First-principles data

When Ti3Sc5N8 (R-3m, rhombohedral) is calculated with r²SCAN, the volume is 10.5 Å³/atom.
We ran r2SCAN+rVV10 on Sc2CaTe4 (P2/m, monoclinic) and found that its density is 4.88 g/cm³, its energy above competing phases is 19 meV/atom and its cohesive energy is 4.51 eV/atom.
When V2Ag3O8 (P-1, triclinic) is calculated with r2SCAN+U (remark: the magnetic order is undecided), the net moment is 0.08 μB/atom.
We ran r²SCAN on CoTeSe (P21/c, monoclinic) and found that its density is 7.40 g/cm³, its energy above competing phases is 8 meV/atom, its cohesive energy is 3.42 eV/atom and its states at Fermi level is 0.28 per eV per atom.